Simulation summary

| Compound | Symmetry | System | Functional | Remark | Result |
|---|---|---|---|---|---|
| cubic diamond (carbon) | - | substitutional manganese, 0 charge state, electron spin 1/2, approximately tetragonal (D2d) center | PBEsol on HSE06 geometries | - | integrated spin density summed over all C sites 0.04 electrons; integrated spin density summed over all Mn sites 0.96 electrons |
| ordered Hf0.5Zr0.5O2 | #7 | carbon atom occupying an oxygen lattice site paired with a carbon atom occupying an oxygen lattice site, polar orthorhombic phase, Hf and Zr in alternating (001) planes, charge state -1, S = 1/2, at the O site with 2 Hf and 2 Zr neighbours (mean 2.19 Å) and the O site with 2 Hf and 2 Zr neighbours (mean 2.19 Å), approximate C1 symmetry | PBEsol on HSE06 geometries | this charge is never the stable one | integrated spin density summed over all C sites 0.55 electrons; integrated spin density summed over all Hf sites 0.25 electrons; integrated spin density summed over all O sites 0.16 electrons; integrated spin density summed over all Zr sites 0.04 electrons |
| m-zirconia | - | nitrogen atom occupying an oxygen lattice site paired with a carbon atom occupying an oxygen lattice site, S = 1/2 center of charge 0 and roughly C1 symmetry, on one O site coordinated by 4 Zr at 2.21 Å on average and another by 3 Zr at 2.09 Å on average | PBEsol on HSE06 geometries | this charge is never the stable one | integrated spin density summed over all C sites 0.33 electrons; integrated spin density summed over all N sites 0.32 electrons; integrated spin density summed over all O sites 0.14 electrons; integrated spin density summed over all Zr sites 0.21 electrons |
| 4H-silicon carbide | - | silicon-on-carbon antisite paired with a chlorine atom occupying a carbon lattice site, polytype: 4H, defect charge: +2, total spin: 1/2, sites: hexagonal C and quasi-cubic C, approx. defect point group: Cs | HSE06 | - | integrated spin density summed over all C sites 0.27 electrons; integrated spin density summed over all Cl sites 0.02 electrons; integrated spin density summed over all Si sites 0.71 electrons |
| β-gallium oxide | #12 | iron atom occupying a gallium lattice site paired with a carbon atom occupying an oxygen lattice site, charge +1, spin 2, on the Ga site with 6 O at a mean 2.00 Å and the O site with 3 Ga at a mean 1.87 Å, about Cs symmetry | DD-PBE0 on HSE06 geometries | may be spin-contaminated | integrated spin density summed over all C sites -0.42 electrons; integrated spin density summed over all Fe sites 4.04 electrons; integrated spin density summed over all Ga sites 0.01 electrons; integrated spin density summed over all O sites 0.37 electrons |
| baddeleyite-type hafnium oxide | - | tantalum atom occupying a hafnium lattice site paired with a carbon atom occupying an oxygen lattice site, charge state +2, total spin 1/2, O site with CN = 3 (avg. O–Hf 2.08 Å), point group ≈ C1 | PBEsol on HSE06 geometries | - | integrated spin density summed over all C sites 0.61 electrons; integrated spin density summed over all Hf sites 0.05 electrons; integrated spin density summed over all O sites 0.28 electrons; integrated spin density summed over all Ta sites 0.06 electrons |